| crystal | space group | system | method | electronic density of states near the Fermi level (within about 0.2 eV) [states/eV per atom] | Fermi-surface average of v_F [10⁵ m/s] |
|---|---|---|---|---|---|
| Nb (niobium) | Fddd, No. 70 | at 3 GPa | WC | 1.083 | 5.755 |